Within DD-PBE0 on HSE06 geometries, $\mathrm{Ta_{Ga}}$ in β-Ga$_{2}$O$_{3}$ (C2/m) (charge +1, spin 1/2, on the Ga site with 6 O at a mean 2.00 Å, about Cs symmetry, nucleus: Ta with 6 O at 1.97 to 2.14 Å, part of the defect and with the most spin) (remark: transition-metal guests' couplings missed their lab check; sensitive to the k-mesh; much of the isotropic part may be the PAW potential's error; the PAW potential made test molecules' isotropic parts too large; rough, as it's sensitive to the k-mesh; the orbital term is left out, and may be large; the isotropic part lacks core polarization) is found to have a Fermi contact term of the ¹⁸¹Ta hyperfine coupling of -303 MHz.
Within PBEsol on HSE06 geometries, $\mathrm{Ta_{Si}}$ in zinc-blende SiGe (F-43m) (an ordered alloy, charge 0, spin 1/2, about D2d symmetry, nucleus: Ta with 4 Ge at 2.53 Å, part of the defect and with the most spin) (remark: transition-metal guests' couplings missed their lab check; much of the isotropic part may be the PAW potential's error; the PAW potential made test molecules' isotropic parts too large; the orbital term is left out, and may be large; the isotropic part lacks core polarization) is found to have a Fermi contact term of the ¹⁸¹Ta hyperfine coupling of -29.9 MHz.
Within DFT-HSE06, a $\mathrm{Ta_{Hf}}$-$\mathrm{Ga_{Hf}}$ pair in HfZrO$_{4}$ (Pc) (polar orthorhombic phase, Hf and Zr in alternate (001) planes, charge -1, spin 1/2, about C1 symmetry, nucleus: Ta with 7 O at 1.98 to 2.33 Å, part of the defect and with the most spin) (remark: transition-metal guests' couplings missed their lab check; much of the isotropic part may be the PAW potential's error; the PAW potential made test molecules' isotropic parts too large; the orbital term is left out, and may be large; the isotropic part lacks core polarization; in a test radical the isotropic part was over 25% off the all-electron value) is found to have a Fermi contact term of the ¹⁸¹Ta hyperfine coupling of -468 MHz.